formula	case	theory	remark	+5/+4 trap level above the valence band edge of amorphous InGaZnO4 [eV]
N on O's site near the interface of amorphous SiO2 on amorphous InGaZnO4	3.0 Å into the amorphous InGaZnO4 from interface 1, at a site bonded to 1 Ga + 1 In + 2 Zn	HISS	one site in one model; one charge is only metastable; the glass itself may hold the carrier; includes a wider rearrangement of the stack; not converged with the cell's size; an unsure charge correction; the same calculation in HSE06 missed its lab check	3.61